DFT results

amorphous form of InGaZnO4, O atom (bonded to 2 In, 1 Ga and 1 Zn; 3.71 Å from the defect) at interstitial H (charge +1; as a hydroxyl; nearest metals Ga at 2.3 Å, Zn at 2.5 Å, Zn at 2.5 Å, In at 2.6 Å and Zn at 2.7 Å) by LAK on r2SCAN geometries (remark: such values missed their lab check; a learned potential made the glass; the sign means little, as η is near 1) -> quadrupole coupling C_Q of ¹⁷O 2.21 MHz